DFT results

Formula & Space group & System & Functional & Remark & Result \\
\hline
niobium(IV) selenide & No. 8 & - & RPBE & doubtful & near-Fermi-level density of states (DOS, window half-width ≈ 0.4 eV) 0.703 states/eV per atom \\
Hf2Ti2CN3 & No. 160 & - & GGA-PBE & - & near-Fermi-level density of states (DOS, window half-width ≈ 0.4 eV) 0.341 states/eV per atom \\
CoAgAl2 & No. 123 & at a (001) biaxial strain of -2.4%, indices referred to the ordered structure's axes & GGA-PBEsol & - & near-Fermi-level density of states (DOS, window half-width ≈ 0.4 eV) 0.398 states/eV per atom; spin polarization near the Fermi level 9.97 %; largest on-site spin moment 0.412 Bohr magnetons \\
ZrMoWN3 & No. 36 & - & r²SCAN & - & near-Fermi-level density of states (DOS, window half-width ≈ 0.4 eV) 0.276 states/eV per atom; energy relative to the composition-weighted average of ZrMo2N3 and ZrW2N3 in their Cmc21 forms 0.021 meV per atom \\
HfZr3CN3 & P3m1 & F substituting for C, 1 in 4 & optB88-vdW & - & near-Fermi-level density of states (DOS, window half-width ≈ 0.4 eV) 0.275 states/eV per atom \\
EuIn2As2 & No. 194 & neutral As_i, supercell size: 30 atoms & GGA-PBEsol & doubtful & near-Fermi-level density of states (DOS, window half-width ≈ 0.4 eV) 0.574 states/eV per atom; spin polarization near the Fermi level 81.30 % \\
Ti3Ta3Ru4Cu2 & P-3m1 & Sc substituting for Ti (14-fold site), 8.33% Sc & GGA-PBEsol & - & near-Fermi-level density of states (DOS, window half-width ≈ 0.4 eV) 0.594 states/eV per atom \\
Pt3PdGeSi3 & No. 6 & neutral Pt_Pd, supercell size: 32 atoms & GGA-PBEsol & - & near-Fermi-level density of states (DOS, window half-width ≈ 0.4 eV) 0.252 states/eV per atom \\
ordered HfS0.5SeTe0.5 & No. 156 & neutral Hf_i, supercell size: 24 atoms & r2SCAN+rVV10+SOC & - & near-Fermi-level density of states (DOS, window half-width ≈ 0.4 eV) 0.291 states/eV per atom \\
MoW2VS8 & No. 25 & - & PBE+D3(BJ) & - & near-Fermi-level density of states (DOS, window half-width ≈ 0.4 eV) 0.236 states/eV per atom; energy relative to the composition-weighted average of W3VS8 and Mo3VS8 in their Pmm2 forms -1.531 meV per atom \\
CsAgF3 & I4/mcm & Ba substituting for Cs, 1 in 6 & GGA-PBEsol & - & near-Fermi-level density of states (DOS, window half-width ≈ 0.4 eV) 0.282 states/eV per atom \\
Ta2W & No. 123 & neutral W_Ta (next to 8 Ta), supercell size: 24 atoms & r²SCAN & - & near-Fermi-level density of states (DOS, window half-width ≈ 0.4 eV) 0.842 states/eV per atom \\